Computed values

SrCo4Ge6, (001)-oriented slab, thickness ≈ 8 Å, indices referred to the ordered cell by r²SCAN -> EA 4.36 eV
cubic CaCu6O8 in Fm-3m by GGA-PBEsol -> near-Fermi-level density of states (DOS, window half-width ≈ 0.4 eV) 0.489 states/eV per atom
orthorhombic IrAsTe in Pmn21, neutral iridium-site vacancy (V_Ir), 24 atoms per supercell, pure elements as reference by vdW-DF-cx (remark: doubtful: it includes the strain energy of another functional's geometry) -> formation enthalpy 2.79 eV
AgCu4Zn8 in C2/m, Au substituting for Zn (12-fold site), 1 in 16 by BEEF-vdW -> near-Fermi-level density of states (DOS, window half-width ≈ 0.4 eV) 0.238 states/eV per atom
rhombohedral CsBeBr3 in R3m, neutral bromine-site vacancy (V_Br), 35 atoms per supercell by r²SCAN -> calculated width of the largest electronic gap close to EF 2.446 eV, calculated HOMO-LUMO gap 2.045 eV
WPd6Zn in P4/mmm, neutral Pd-on-W antisite, 32-atom cell by r²SCAN -> average outward displacement of the defect's nearest neighbors 0.052 Å, largest displacement of a host atom 0.056 Å
rhombohedral FePt2Ni2 in R3m by GGA-PBEsol -> near-Fermi-level density of states (DOS, window half-width ≈ 0.2 eV) 1.193 states/eV per atom, DOS spin polarization near EF -62.37 %, GH 104.3 GPa, E_VRH 273.6 GPa, second-order elastic constant C11 423.0 GPa, second-order elastic constant C12 169.6 GPa
MgZn2Se2Te in Imm2, Ag substituting for Mg, 1 in 5 by r²SCAN+rVV10 -> calculated width of the largest electronic gap close to EF 1.158 eV, calculated HOMO-LUMO gap 0.150 eV